First-principles data

With HSE06+D3, we obtain for TiZrSe2H2Br2 in R3m (-2.25% biaxial strain in the (0001) plane) a calculated band gap of 2.02 eV.
Calculations on Sb2O2Se in Immm (at 1 GPa) with DFT-r2SCAN yield a distance from Se to its farthest first-shell neighbor of 2.859 angstrom and a dilatation ΔV/V of -1.159 %.
With PBEsol+DMFT, we obtain for Ni2Pd6Fe in Fmmm (+1.2% biaxial strain in the (001) plane) a largest persistent d-electron local moment in the paramagnet of 2.998 μB and a largest instantaneous d-shell magnetic moment of 3.113 μB.
Calculations on Zn5Hg2S5Se2 in R3m with DFT-PBEsol yield a hole conductivity effective mass (directional harmonic mean) of 0.291 m_0.
With DFT-PBEsol, we obtain for Sn2Co2Ni in Pmma a density ρ of 9.446 g/cm3, an avg. NN distance rNN of 2.503 angstrom, a lattice parameter a of 5.132 angstrom, a cell length b of 4.023 angstrom, a length of lattice vector c of 7.050 angstrom and an average Ni-site bond length (12 nearest neighbors) of 2.699 angstrom.
With DFT-PBEsol, we obtain for HfLi2S2Se in C2/m a V/N of 20.5 Å³/atom.
With MACE-MPA-0+D3(BJ) (machine-learned potential), we obtain for LaHI2 in R3m a V/N of 29.4 Å³/atom.
With HSE06+D3, we obtain for C7H8As2O2 in Cc an average As-site bond length (first coordination sphere) of 1.659 angstrom.
Calculations on Al6In2AsPSb6 in Cm (-1.5% biaxial strain in the (001) plane) with PET-OMat-S (machine-learned potential) yield an energy difference ΔE with respect to the unstrained lattice of 4.588 meV/atom and a mean in-plane stress σ∥ (positive = tensile) of -1.674 GPa.
Calculations on ReNb3S6Se2 in Imm2 with PBEsol+DMFT yield a largest persistent d-electron local moment in the paramagnet of 0.232 μB, a largest instantaneous d-shell magnetic moment of 1.703 μB and a quasiparticle mass renormalisation of 1.145.
Calculations on SnIrFeMg in F-43m with DFT-PBEsol yield a V/N of 14.8 Å³/atom.
With DFT-PBEsol, we obtain for Al2In4NAs5 in P3m1 an enthalpy of formation of -0.18 eV atom⁻¹.
Calculations on NiRu2Co in P4/mmm with DFT-PBEsol (remark: doubtful) yield a magnetocrystalline anisotropy energy E_MCA (positive favors an easy axis) of -0.020 meV/atom and a MCA energy density (+ easy axis, − easy plane) of -0.265 MJ/m³.
With HSEsol, we obtain for Pt7Ta6 in R-3m a density of states within about 0.4 eV of the Fermi energy of 0.593 states/eV per atom.
Calculations on Ni5V in Cmmm with DFT-r2SCAN yield an enthalpy of formation of -0.13 eV atom⁻¹.
Calculations on HfNbCSb in P-3m1 with DFT-PBEsol yield a V/N of 16.2 Å³/atom.